amorphous-phase InGaZnO4, Zn atom (bonded to 4 O; 3.95 Å from the defect) at an O vacancy holding one H (charge +1; as H on metal; the missing O was bonded to 2 Ga and 1 Zn; nearest metals Zn at 2.2 Å, Ga at 2.2 Å, Ga at 2.4 Å, Zn at 2.8 Å and Ga at 3.2 Å) / DFT-r2SCAN (remark: such values missed their lab check; a learned potential made the glass) / quadrupole coupling C_Q of ⁶⁷Zn -23.8 MHz / field-gradient asymmetry η 0.74